DFT results

| crystal | method | result |
|---|---|---|
| oxygen chemisorbed on a one-atom-thick aluminum overlayer on osmium on the (111) face of palladium | RPA (VASP, free layers: 2, k points: 12, layers: 4) | incremental adsorption energy of O from 1/2 to 1 ML coverage -5.26 eV |
| O/Hf(0001) system at an applied strain of -2% | RPA (VASP, free layers: 2, k points: 12, layers: 4) | incremental adsorption energy of O from 1/2 to 1 ML coverage -5.05 eV |
| oxygen on a monolayer of Pt on Pd on Pt(111) at +4% strain | r2SCAN (our DFT code, four layers) | incremental adsorption energy of O from 1/2 to 1 ML coverage -0.04 eV |
| O/Os(0001) system at an applied strain of +2% | r2SCAN (our DFT code, free layers: 2, k points: 12, layers: 4) | incremental adsorption energy of O from 1/2 to 1 ML coverage -1.86 eV |
| monolayer Al/Os(0001) surface with adsorbed oxygen | the mean of r2SCAN and BEEF-vdW | incremental adsorption energy of O from 1/2 to 1 ML coverage -4.81 eV; energy to exchange the top two layers with adsorbed oxygen 1.7 eV atom⁻¹ |
| oxygen chemisorbed on a one-atom-thick molybdenum overlayer on rhodium on the (0001) face of osmium | RPA (GPAW) | incremental adsorption energy of O from 1/2 to 1 ML coverage -3.84 eV |
| O adlayer on a monolayer Re film on Mo(110) under an imposed strain of +1% | r2SCAN (our DFT code, free layers: 2, k points: 12, layers: 4) | incremental adsorption energy of O from 1/2 to 1 ML coverage -2.98 eV |